Simulation summary

Crystal, Space group, System, Functional, Remark, Result
trigonal YSc3Zn8, #156, "neutral vacant Sc site (Va_Sc) (next to 1 Sc, 3 Y and 12 Zn), 36-atom cell", hybrid DFT (HSE06), -, density of states within about 0.4 eV of the Fermi level 0.507 states/eV per atom
rhombohedral PdPt2Sb2, #166, "In substitutional on Sb (In_Sb), 1 in 14", optB88-vdW, -, density of states within about 0.4 eV of the Fermi level 0.402 states/eV per atom
La4In2O, I4/mmm, "(100) surface, 7.3 Å film", DFT (PBEsol), -, work function 2.75 eV
tetragonal zirconium monosulfide (ZrS), #129, "Pb substitutional on Zr (Pb_Zr), 1 in 16", DFT-LDA, doubtful: it includes the strain energy of another functional's geometry, substitution energy 3.62 eV
MgScGa, P-62m, -, DFT (PBEsol), -, bulk modulus 70 GPa
CuGaW2O8, C2/c, "Zn substituting for Ga, 1 in 4", PBEsol+U, -, net spin moment of the cell 1 μB; largest spin moment on one atom 0.278 μB
monoclinic ZrTi2Se6, #12, "2D slab, 2 layers", vdW-DF3-opt1, -, work function 5.55 eV
tetragonal CoPt2Pd, #123, -, DFT (PBEsol), -, density of states within about 0.2 eV of the Fermi level 1.008 states/eV per atom; mean Fermi velocity 4.047 10⁵ m/s; spin polarisation near the Fermi level -26.24 %; shear modulus (Hill average) 105.5 GPa; Young's modulus (Hill average) 277.4 GPa; elastic constant C11 456.8 GPa
tetragonal YZr2N3, #139, -, hybrid DFT (HSE06), doubtful: it includes the strain energy of another functional's geometry, formation energy -1.82 eV/atom
triclinic ZrSe2Br2, #2, -, rVV10, without LO-TO splitting, highest zone-center phonon 297 cm-1
SrBeAsH, P3m1, "(11-20) surface, 5.9 Å film", DFT (PBEsol), -, ionization potential 4.15 eV
monoclinic Co2In2SnBi, #8, -, DFT (PBEsol), -, volume 19.9 Å³/atom